Task: estimate the HSE12 result for ordered Au5Sn0.5Ge0.5 (No. 2).
Answer: volume 18.0 Å3/atom

Task: estimate the PBEsol result for AsAuBa2 (No. 225) (remark: without LO-TO splitting).
Answer: top zone-centre optical mode 107 cm⁻¹

Task: estimate the r2SCAN0 result for WO3 (P4/nmm) (+3% shear strain between [001] and [110]).
Answer: calculated minimum direct energy gap 2.792 eV, strain energy Es 2.477 meV atom⁻¹ and shear stress σs 1.931 GPa
Experiment gives unstrained WO3 (P21/c) a smallest direct gap of 3.5 eV (direct optical gap, photoelectrochemical).

Task: estimate the optB88-vdW result for Bi3ScSe2Te4 (No. 6).
Answer: harmonic mean of the directional hole effective masses 1.006 mₑ